compound, case, theory, remark, stable charge state throughout the Ge band gap [e]
a Ge dangling bond (backed by three Ge) with added Cl near the interface of GeO2 on Ge(001), 0.8 Å into the Ge from interface 1, HISS, one site in one model; shallow levels aren't counted; a lower structure may be missing, 0.00
"germanium dangling bond with three germanium neighbors after chlorine addition, close to the interface of Al2O3 with Ge(001)", "0.3 Å into the Ge from interface 1, the upper (001) face of Ge against Al2O3", HISS, one site in one model; shallow levels aren't counted; a lower structure may be missing; the passivant also bonds to other atoms, 0.00
O vacancy close to the Ge(001)/HfO2 interface, "1.1 Å into the amorphous HfO2 from interface 2, the lower (001) face of Ge against HfO2, at a site bonded to 1 Ge + 1 Hf", HISS, one site in one model; shallow levels aren't counted; includes a wider rearrangement of the stack; a nearby site is lower; a lower state of another sort isn't counted, 0.00